DFT results

Within PBEsol, the (111) In3Lu surface in #221 (5.2 Å thick film) is found to have an E_vac − E_F of 3.74 eV.